Calculated properties

ZrClBr2 (space group Cmcm); rev-vdW-DF2; density of states within about 0.4 eV of the Fermi level 0.690 states/eV per atom
A15 Fe, neutral vacancy (V_Fe) (14-fold site), cell size N_atoms = 32; DFT-PBEsol; density of states within about 0.4 eV of the Fermi level 1.407 states/eV per atom; spin polarisation near the Fermi level 33.96 %; net spin moment of the cell 64.37 μB; largest spin moment on one atom 2.643 μB
Li2OsCl6 (space group R-3); OFR2; density of states within about 0.4 eV of the Fermi level 0.429 states/eV per atom; spin polarisation near the Fermi level -92.88 %; largest spin moment on one atom 1.422 μB
ε-TiO, Pb incorporated on the Ti sublattice (Pb_Ti) (3-fold site), 1-in-18 replacement; HSE03; density of states within about 0.4 eV of the Fermi level 0.152 states/eV per atom
ZrTaCr2O8 (space group Cmmm), F incorporated on the O sublattice (F_O) (next to 2 Cr and 1 Ta), 1-in-16 replacement; DFT (r2SCAN); density of states within about 0.4 eV of the Fermi level 0.184 states/eV per atom; spin polarisation near the Fermi level 100 %; net spin moment of the cell 11 μB; largest spin moment on one atom 2.413 μB
In3GaNAs3 (space group P1); DFT-PBEsol; density of states within about 0.4 eV of the Fermi level 0.117 states/eV per atom
ε-Ti2N, In incorporated on the Ti sublattice (In_Ti), 1-in-16 replacement; DFT-PBEsol; density of states within about 0.4 eV of the Fermi level 0.547 states/eV per atom
Co4NiSi10 (space group I4/mmm), Ir incorporated on the Co sublattice (Ir_Co) (site 2 of 2), doped with 6.25% iridium; hybrid DFT (HSE06); density of states within about 0.4 eV of the Fermi level 0.217 states/eV per atom
Zr2Fe2In (space group P4/mbm); MS-PBEl; density of states within about 0.4 eV of the Fermi level 0.730 states/eV per atom; spin polarisation near the Fermi level -5.45 %; largest spin moment on one atom 2.102 μB
NiIrCu12 (space group P-1); hybrid DFT (HSE06); density of states within about 0.4 eV of the Fermi level 0.347 states/eV per atom; energy of mixing from NiCu6 and IrCu6 in the C2/m structure 0.829 meV/atom
Ta2Ti2Cu3 (space group P3m1); mBEEF; density of states within about 0.4 eV of the Fermi level 1.001 states/eV per atom
Fe3Pt (space group Pm-3n), neutral Pt-site vacancy (V_Pt), cell size N_atoms = 32; DFT-PBEsol; density of states within about 0.4 eV of the Fermi level 0.900 states/eV per atom; spin polarisation near the Fermi level -40.26 %; net spin moment of the cell 67.46 μB; largest spin moment on one atom 2.749 μB
Ca2SnBi4 (space group I4/mmm); HSEsol; density of states within about 0.4 eV of the Fermi level 0.403 states/eV per atom
RhSi2 (space group C2/m), Au incorporated on the Rh sublattice (Au_Rh) (site 2 of 2), 1-in-12 replacement; hybrid DFT (HSE06); density of states within about 0.4 eV of the Fermi level 0.184 states/eV per atom
Ta2Pd9Zn (space group P4/mmm), Ti incorporated on the Ta sublattice (Ti_Ta), 1-in-8 replacement; DFT-PBEsol (remark: doubtful); density of states within about 0.4 eV of the Fermi level 0.216 states/eV per atom
SrIr2Zn (space group R-3m), neutral Sr self-interstitial (Sr_i), cell size N_atoms = 32; hybrid DFT (HSE06); density of states within about 0.4 eV of the Fermi level 0.398 states/eV per atom